{"formula": "cubic titanium disulfide", "case": "-0.75% biaxial strain in the (110) plane", "xc": "OFR2", "energy relative to the unstrained cell [meV/atom]": 0.990, "mean in-plane stress, positive in tension [GPa]": -0.877}
{"formula": "TaMo6", "sg": "R-3m", "xc": "LDA", "density of states within about 0.2 eV of the Fermi level [states/eV per atom]": 0.503}